Within r2SCAN meta-GGA, Pb6SSe3Te2 [C2/m] is found to have an average Pb-site bond length (6 nearest neighbors) of 3.136 Å.
SrCaPb2TeS3 [Pm] was studied in r2SCAN meta-GGA, where its average Pb-site bond length (6 nearest neighbors) equals 3.114 Å.
Within HSE06 hybrid DFT, PbNb2O6 [C2/m] is found to have an average Pb-site bond length (6 nearest neighbors) of 2.545 Å.
Pb2SiS4 [P21/m] was studied in HSE06 hybrid DFT, where its average Pb-site bond length (6 nearest neighbors) equals 3.104 Å.
Within DFT (PBEsol), PbGe2Te3 [Cm] is found to have an average Pb-site bond length (6 nearest neighbors) of 3.168 Å.
Sn2Pb3Se6 [C2] was studied in r2SCAN meta-GGA, where its average Pb-site bond length (6 nearest neighbors) equals 3.091 Å.
Within r2SCAN meta-GGA, PbSi3O8 [P2/m] is found to have an average Pb-site bond length (6 nearest neighbors) of 2.112 Å.